Computed values

| crystal | system | method | remark | isotropic ⁶⁷Zn hyperfine coupling a [MHz] | axial ⁶⁷Zn hyperfine coupling b (A∥ = a + 2b) [MHz] |
|---|---|---|---|---|---|
| ZnO | Re_Zn center, charge +2, spin 3/2, about Cs symmetry, nucleus: Zn with 4 O at 1.90 to 2.15 Å, 3.02 Å from the atom with the most spin | DD-PBE0 on HSE06 geometries | the isotropic part lacks core polarization | 6.56 | 0.17 |